{"formula": "PtPd3Se8", "sg": "C2/m", "case": "neutral Pt interstitial, 36-atom cell, from the pure elements", "xc": "r2SCAN+rVV10", "defect formation energy [eV]": 0.28}
{"formula": "tetragonal Fe4ScSi2", "sg": "P42/mnm, #136", "case": "(001) surface plane, film thickness 7.4 Å", "xc": "PBEsol+DMFT", "maximum long-time d-shell magnetic moment in the paramagnetic phase [μB]": 1.586, "maximum instantaneous local moment of a d shell [μB]": 2.244, "QP mass enhancement": 2.826}
{"formula": "orthorhombic Pd5Fe", "sg": "Cmmm, #65", "case": "(010) surface plane, film thickness 5.7 Å", "xc": "r2SCAN", "remark": "doubtful: it includes the strain energy of another functional's geometry", "γ_surf [J m-2]": 1.61}
{"formula": "rhombohedral CaSrNF", "sg": "R3m, #160", "case": "(11-20) surface plane, film thickness 10.8 Å", "xc": "r2SCAN-L", "calculated lowest direct band-gap energy E_dir [eV]": 1.002}
{"formula": "hexagonal Ag2LaMg", "sg": "P63/mmc, #194", "xc": "PBEsol", "near-Fermi-level density of states (DOS, window half-width ≈ 0.4 eV) [states/eV per atom]": 0.711}
{"formula": "Pb3S2Se", "sg": "P21/m", "case": "(010) surface, 8.4 Å film", "xc": "HSE06", "remark": "doubtful: it includes the strain energy of another functional's geometry", "γ_surf [J m-2]": 0.23}
{"formula": "tetragonal GaIrBa2N", "sg": "P4/mmm, #123", "case": "nitrogen-site oxygen, 25% O doping", "xc": "r2SCAN", "average nearest-neighbor distance at the 2-coordinate dopant site [angstrom]": 1.981}
{"formula": "hexagonal InZr5", "sg": "P-62m, #189", "case": "indium-site lead, on 1 of 6 sublattice sites", "xc": "PBEsol", "near-Fermi-level density of states (DOS, window half-width ≈ 0.4 eV) [states/eV per atom]": 1.051}
{"formula": "KNiAu3C6N6", "sg": "P312", "case": "Ge substituting for C, 1 in 12", "xc": "PBEsol", "total spin moment ms of the cell [μB]": 4, "maximum site-projected spin moment [μB]": 1.557}
{"formula": "RbKAuSb", "sg": "Amm2", "case": "Sn substituting for Sb (10-fold site), 1 in 8", "xc": "r2SCAN+D3(BJ)", "substitutional energy [eV]": 1.31}
{"formula": "cubic FeTiBa2O6", "sg": "Fm-3m, #225", "case": "titanium-site vanadium, on 1 of 4 sublattice sites", "xc": "r2SCAN+rVV10", "substitutional energy [eV]": 1.03}
{"formula": "cubic NbNa3Se4", "sg": "I-43m, #217", "case": "neutral niobium on the sodium site, 32-site supercell, all Δμ = 0 relative to the elemental phases", "xc": "r2SCAN", "defect formation energy [eV]": 3.03}